Within RPA@r²SCAN, B<sub>3</sub>PN<sub>2</sub> in Cmcm (remark: doubtful: the cell and its end members may not have kept one structure) is found to have an enthalpy of mixing ΔH<sub>mix</sub> from the P63/mmc end members BN and BP of 273.5 meV atom⁻¹.